At the Stillinger-Weber (force field) level, orthorhombic Hg5STe4 (Imm2, #44) ((010)-plane biaxial strain: +3%) shows an energy difference ΔE with respect to the unstrained lattice of 10.70 meV/atom and an average of the two in-plane principal stresses (tension taken as positive) of 1.791 GPa.
According to rMS-RPBEl, rhombohedral Zr2IrRu3 (R-3m, #166) ((0001)-plane biaxial strain: +1.5%) has an energy difference ΔE with respect to the unstrained lattice of 8.651 meV/atom and an average of the two in-plane principal stresses (tension taken as positive) of 5.620 GPa.
At the r2SCAN+D3(BJ) level, alpha-HgS ((11-20)-plane biaxial strain: +1.5%) shows an energy difference ΔE with respect to the unstrained lattice of 1.537 meV/atom and an average of the two in-plane principal stresses (tension taken as positive) of 0.711 GPa.
At the PBEsol level, chalcopyrite CdGeAs2 ((100)-plane biaxial strain: -1.2%) shows an energy difference ΔE with respect to the unstrained lattice of 1.927 meV/atom and an average of the two in-plane principal stresses (tension taken as positive) of -1.013 GPa.
At the MACE-MPA-0 (machine-learned potential) level, V (Im-3m) (+2.25% uniaxial strain along [111]) shows an energy difference ΔE with respect to the unstrained lattice of 0.484 meV/atom and a stress along the uniaxial loading direction (positive for tension) of 0.591 GPa.
At the rVV10 level, triclinic C6H2Ga2Cl2O4 (P-1, #2) (ε_[100] = +0.8%, uniaxial) shows an energy difference ΔE with respect to the unstrained lattice of 0.016 meV/atom and a stress along the uniaxial loading direction (positive for tension) of 0.033 GPa.
According to PET-OMat-S (machine-learned potential), trigonal ScTa6Nb2 (P-3m1, #164) (ε_[11-20] = +2%, uniaxial) has an energy difference ΔE with respect to the unstrained lattice of 2.355 meV/atom and a stress along the uniaxial loading direction (positive for tension) of 2.025 GPa.
At the PET-MAD-S 1.6 (machine-learned potential) level, monoclinic Ba2LaNbO6 (C2/m, #12) (ε_[010] = +3%, uniaxial) shows an energy difference ΔE with respect to the unstrained lattice of 5.904 meV/atom and a stress along the uniaxial loading direction (positive for tension) of 3.870 GPa.
At the PET-OMAD-S (machine-learned potential) level, beta-brass (CuZn) ((111)-plane biaxial strain: -1.5%) shows an energy difference ΔE with respect to the unstrained lattice of 4.946 meV/atom and an average of the two in-plane principal stresses (tension taken as positive) of -4.410 GPa.
At the r2SCAN level, monoclinic SrLaAgSe3 (C2/m, #12) ((010)-plane biaxial strain: +0.75%) shows an energy difference ΔE with respect to the unstrained lattice of 0.773 meV/atom and an average of the two in-plane principal stresses (tension taken as positive) of 0.625 GPa.
According to r2SCAN, tetragonal IrCoAl2 (P4/mmm, #123) ((001) plane strained biaxially by +3%, remaining dimensions unchanged) (remark: doubtful) has an energy difference ΔE with respect to the unstrained lattice of 32.73 meV/atom.
At the MACE-MPA-0 (machine-learned potential) level, KTaO3 (Pm-3m) (-2% biaxial strain in the (110) plane) shows an energy difference ΔE with respect to the unstrained lattice of 12.06 meV/atom and an average of the two in-plane principal stresses (tension taken as positive) of -7.587 GPa.
At the PBEsol level, tetragonal AgCuCdSiTe4 (I-4, #82) ((001) plane strained biaxially by +1.6%, remaining dimensions unchanged) shows an energy difference ΔE with respect to the unstrained lattice of 4.182 meV/atom and an average of the two in-plane principal stresses (tension taken as positive) of 1.707 GPa.
According to SevenNet-0+D3(BJ) (machine-learned potential), rhombohedral InAl4N2P3 (R3m, #160) ((0001) plane strained biaxially by +2%, remaining dimensions unchanged) has an energy difference ΔE with respect to the unstrained lattice of 9.088 meV/atom and an average of the two in-plane principal stresses (tension taken as positive) of 4.135 GPa.
At the PBEsol level, monoclinic InSbF6 (C2/m, #12) (ε_[100] = -1.5%, uniaxial) shows an energy difference ΔE with respect to the unstrained lattice of 0.635 meV/atom and a stress along the uniaxial loading direction (positive for tension) of -0.268 GPa.
According to PBEsol, orthorhombic LaTaO4 (Cmc21, #36) (ε_[100] = -1.5%, uniaxial) has an energy difference ΔE with respect to the unstrained lattice of 3.163 meV/atom and a stress along the uniaxial loading direction (positive for tension) of -4.787 GPa.